Computed values

[GGA-PBEsol] Zn2SSe (P3m1): bulk modulus B0 = 71 GPa